| compound | space group | case | measured | theory | theoretical E_gap [eV] |
|---|---|---|---|---|---|
| BiSb3S3Te3 | No. 6 | two-dimensional crystal, thickness 1 layer | - | revTPSS | 0.9 |
| BiAs2SbSe2Te4 | Pm | - | - | r2SCAN+D3(BJ) | 0.4 |
| chalcopyrite ZnSiP2 | I-42d | - | band gap 2.2 eV (approximate value) | GW (G0W0 from HSE06) | 2.2 |
| CrB-type YGe | - | (110) surface plane, 7.9 Å thick layer | bulk YGe (Cmcm): band gap 0 eV (metallic, no gap) | mBEEF | 0.0 |
| Pt2B | No. 194 | - | - | hybrid DFT (HSE06) | 0.0 |
| Ag3SbS2Se2 | No. 1 | - | - | DFT (r2SCAN) | 0.3 |
| CsRbMgCdSb2 | No. 25 | - | - | DFT-LDA | 0.2 |
| SrSnS2 | No. 11 | - | - | hybrid DFT (HSE06) | 0.9 |
| Ca5Mg4Al | P4/mmm | (101) surface, 7.6 Å film | - | hybrid DFT (HSE06) | 0.0 |
| Hf2Nb3TiC6 | No. 12 | (100) surface plane, 9.5 Å thick layer | - | hybrid DFT (HSE06) | 0.0 |
| MnHfF6 | No. 148 | (10-10) surface plane, 8.3 Å thick layer | - | HISS | 5.9 |
| FeAuSb4 | No. 14 | (010) surface plane, 12.8 Å thick layer | - | hybrid DFT (HSE06) | 0.0 |